First-principles data

When a slab model of the (0001) surface of Pt3Ag2 (about 12 Å thick, with nickel in place of the outermost platinum) is calculated with HSE12s, the calculated band gap is 0.00 eV.
We ran AM05 on Mg2Zn2SnSiO8 (C2/m, no. 12) (remark: doubtful: it includes the strain energy of another functional's geometry) and found that its E_mix (ref. MgZnSnO4 and MgZnSiO4, both Imma) is 23.80 meV per atom.
We ran optB88-vdW on the PtAg3(311) surface (Pm-3m, no. 221) (film 6.0 angstroms in thickness) and found that its DOS within ~0.2 eV of E_F is 0.298 states/eV per atom.
We ran DFT (LDA) on Cs2TeCl4I2 (I4/mmm, no. 139) (remark: doubtful: it includes the strain energy of another functional's geometry) and found that its formation enthalpy is -1.36 eV atom⁻¹.
When Hf6Fe5Co (Immm, no. 71) is calculated with MACE-MPA-0 (machine-learned potential) (remark: without LO-TO splitting), the highest-frequency Γ mode without LO–TO splitting is 223 1/cm.
We ran DFT-HSE06 on Pt3NiCuAl3 (R3, no. 146) and found that its DOS within ~0.4 eV of E_F is 0.343 states/eV per atom.
When the CdHg4Se2Te3(100) surface (I-4m2, no. 119) (film 6.8 angstroms in thickness) is calculated with DFT-HSE06 (remark: doubtful: it includes the strain energy of another functional's geometry), the specific surface energy is 0.17 J/m².
We ran DFT-r2SCAN on the point defect Pt_Ta in M-GdTaO4 (site fraction 1/4) and found that its total spin magnetic moment of the cell is 29 Bohr magnetons and its largest on-site spin moment is 6.937 Bohr magnetons.